DFT results

When WSe₃ (space group Pm3̄m, no. 221) ((001) in-plane biaxial strain of +2.4%) is calculated with SOGGA11 (remark: doubtful), the lowest zone-centre optic mode frequency (negative when imaginary) is -81.28 cm⁻¹.
We ran DFT-r2SCAN on AlCuSeS (space group Pm, no. 6) and found that its cell volume per atom is 25 Å3/atom.
When IrCrTa₂ (space group P4/mmm, no. 123) (4 GPa) is calculated with TASK, the calculated band gap is 0.0 eV.
When PtSbSe (space group Pmn2₁, no. 31) is calculated with rev-vdW-DF2, the calculated band gap is 0.0 eV.
We ran PET-OMAD-S+D3(BJ) (machine-learned potential) on HgCd4SeTe4 (space group R3m) and found that its G_Hill is 11.93 GPa, its VRH Young's modulus is 33.01 GPa, its single-crystal elastic constant C11 is 68.02 GPa, its single-crystal elastic constant C12 is 38.87 GPa, its single-crystal elastic constant C13 is 35.08 GPa and its single-crystal elastic constant C33 is 69.83 GPa.
We ran MACE-MPA-0 (machine-learned potential) on CdZnTe2 (space group Pmm2) and found that its formation energy from the elements is -0.5 eV per atom.
We ran DFT-r2SCAN on TaVMn (space group Imma) and found that its formation energy from the elements is -0.1 eV per atom.
When LaRh2B2C (space group I4/mmm) is calculated with DFT-r2SCAN, the density of states within about 0.2 eV of the Fermi energy is 0.339 states/eV per atom.